Formula  Symmetry  Case  Functional  Remark  Result
Ca2AgAl intermetallic  Cmcm  -  LDA  -  compression modulus 47 GPa
Ge3S2Se  P3m1  (11-22) surface plane  r2SCAN+rVV10  a learned potential puts a cut that couldn't be used 0.10 J/m² lower  electron affinity (semilocal DFT) 4.18 eV; ionization energy (IE) calculated with a semilocal XC functional 4.67 eV
barium lanthanum selenide (Ba2La2Se5)  Cmcm  -  r²SCAN  -  modulus of rigidity 18 GPa; Young's modulus 48 GPa
ThAg2Cd intermetallic  Fm-3m  -  r²SCAN  -  magnetic moment per atom 0.0 μ_B/atom
GeHf3N  Cmcm  -  r²SCAN  -  fully quasi-harmonic mean linear thermal expansivity at T = 300 K computed with r2SCAN 7.3 ×10⁻⁶ K⁻¹; proportion of the positive part of the thermal expansion coefficient α at 300 K cancelled by phonons with Grüneisen parameter γ < 0, from the r2SCAN functional 0.00 %
La2Au5Sn3 intermetallic  C2/c  (001) surface plane  r²SCAN  -  meta-GGA (r2SCAN) adsorption energy for *O -0.421 eV; E_ads of OOH (r2SCAN) 2.15 eV; r²SCAN adsorption energy difference ΔE_O − ΔE_OOH -2.57 eV
GdMg2Ir intermetallic  Cmcm  -  r²SCAN  -  density 7.64 g/cm³; decomposition energy (negative if stable) 20 meV atom⁻¹; cohesive energy 4.12 eV per atom; density of states at the Fermi level 0.54 per eV per atom
Sr2Ag2Al  Fdd2  (011) surface  PBEsol  -  E_surf 0.7 J/m²